DFT-r2SCAN predicts that Mn2Ni3Ge2 [P-4m2] has a ΔH_f of -0.29 eV atom⁻¹.